HSE gives Ca at the Al position in AlN (charge +1, spin 1, about Cs symmetry, nucleus: Al with 4 N at 1.85 to 1.94 Å, 1.94 Å from the atom with the most spin, mean of 2 alike) (remark: the isotropic part lacks core polarization) an isotropic ²⁷Al HFCC of -11.2 MHz and an axial part b of the aluminum-27 hyperfine interaction (A∥ = A_iso + 2b) of 0.48 MHz.

HSE predicts that Os at the Al position in alpha-Al2O3 (charge 0, spin 1/2, about C3 symmetry, nucleus: Al with 6 O at 1.85 to 1.97 Å, 2.81 Å from the atom with the most spin, mean of 3 alike) (remark: the isotropic part lacks core polarization) has an isotropic ²⁷Al HFCC of 4.90 MHz and an axial part b of the aluminum-27 hyperfine interaction (A∥ = A_iso + 2b) of 0.70 MHz.